crystal & space group & case & method & remark & change in rigid work of separation per Re atom relative to the pure crystal [eV] & peak cohesive stress in unrelaxed cleavage, approximated by the stress at r2SCAN's peak-stress opening [GPa] & relative change in cohesive strength vs. the pure crystal (estimated at the r2SCAN peak-stress separation) [%] \\
\hline
MoSi2 & I4/mmm & cleavage through a sheet of Re on Mo sites in the (001) plane, C11b structure, 2.44 Re per nm² or 1 per 4 primitive cells of the plane, neutral cell, cut between atomic planes 1.33 Å apart, with Si outermost on both sides & r2SCAN+rVV10 on r2SCAN geometries & not checked against measurements & -0.16 & 37.1 & 2.2 \\